First-principles data

Task: estimate the BEEF-vdW result for ZnAl$_2$N (Cmcm).
Answer: density of states N(E) averaged over approximately E$_F$ ± 0.2 eV 0.203 states/eV per atom